pristine W(110), reaction Mo(NtBu)2(NMe2)2 → Mo(NtBu)2(NMe2)* + NMe2* (Mo(NtBu)2(NMe2)2 = bis(tert-butylimido)bis(dimethylamido)molybdenum) at a full inhibitor layer of acetylacetone (enol) (bound by Hacac → C5H7O2* + ½ H2; 2.7 per nm²), less one molecule per cell,, surface cell area 1.48 nm², p = 10 Pa / transition-state theory on rev-vdW-DF2//r2SCAN+rVV10 (remark: not checked against measurements; a product has no bond to the surface, and might desorb; its electronic state is in doubt; with estimated vibrations) / log10 of the backward rate constant (s⁻¹) at 250 °C 6.7
pristine TiN(100), reaction [C4H9S]* + Ru(dmbd)(CO)3 → [C4H9S]Ru(dmbd)(CO)2* + CO (Ru(dmbd)(CO)3 = tricarbonyl(2,3-dimethylbutadiene)ruthenium) at a full inhibitor layer of butanethiol (bound by BuSH → C4H9S* + ½ H2; 5.6 per nm²), less one molecule per cell,, surface cell area 1.78 nm², p = 10 Pa / transition-state theory on rev-vdW-DF2//r2SCAN+rVV10 (remark: not checked against measurements; a spectator ligand has slipped on or left its metal; from a constrained structure, not a true saddle; the reference layer relaxed to a lower form; with estimated vibrations) / log10 of the backward rate constant (s⁻¹) at 250 °C 9.3